{"compound": "ZrIrCuIn", "space_group": "F-43m", "method": "r2SCAN", "formation energy per atom [eV atom⁻¹]": -0.50}
{"compound": "GaInAsSb", "space_group": "P3m1", "method": "LDA", "formation energy per atom [eV atom⁻¹]": -0.16}
{"compound": "HgZn4SSe4", "space_group": "R3m", "method": "PBEsol", "formation energy per atom [eV atom⁻¹]": -0.58}
{"compound": "ZnBiInS4", "space_group": "Imma", "method": "r2SCAN", "formation energy per atom [eV atom⁻¹]": -0.66}
{"compound": "Mg3ZnO4", "space_group": "P4/mmm", "method": "r2SCAN", "formation energy per atom [eV atom⁻¹]": -2.67}
{"compound": "ordered ScSe0.5S0.5", "space_group": "P6_3/mmc", "method": "r2SCAN-L", "formation energy per atom [eV atom⁻¹]": -1.92}
{"compound": "Hf3VC4", "space_group": "I4/mmm", "method": "HSE06", "remark": "doubtful: it includes the strain energy of another functional's geometry", "formation energy per atom [eV atom⁻¹]": -0.79}
{"compound": "Mo3In", "space_group": "Cmmm", "method": "PET-OMat-S (machine-learned potential)", "formation energy per atom [eV atom⁻¹]": 0.23}
{"compound": "HgGa4P4Te", "space_group": "R3m", "method": "LDA", "remark": "doubtful: it includes the strain energy of another functional's geometry", "formation energy per atom [eV atom⁻¹]": -0.27}
{"compound": "Pb3CdSe3Te", "space_group": "R3m", "method": "LDA", "remark": "doubtful: it includes the strain energy of another functional's geometry", "formation energy per atom [eV atom⁻¹]": -0.44}
{"compound": "ScTi4Cu", "space_group": "P4/mmm", "method": "HSE06", "remark": "doubtful: it includes the strain energy of another functional's geometry", "formation energy per atom [eV atom⁻¹]": 0.00}
{"compound": "ZrSnSe4", "space_group": "C2/m", "method": "HSE06", "remark": "doubtful: it includes the strain energy of another functional's geometry", "formation energy per atom [eV atom⁻¹]": -0.90}
{"compound": "ordered PtSe1.5Te0.5", "space_group": "P3m1", "method": "r2SCAN+rVV10", "formation energy per atom [eV atom⁻¹]": -0.42}
{"compound": "Cs2SrSn2Se4", "space_group": "C2/m", "method": "optB88-vdW", "formation energy per atom [eV atom⁻¹]": -1.18}
{"compound": "HfTi2", "space_group": "P-62m", "method": "HSE06", "remark": "doubtful: it includes the strain energy of another functional's geometry", "formation energy per atom [eV atom⁻¹]": 0.05}
{"compound": "Mo2Si", "space_group": "P-3m1", "method": "HSE06", "formation energy per atom [eV atom⁻¹]": -0.03}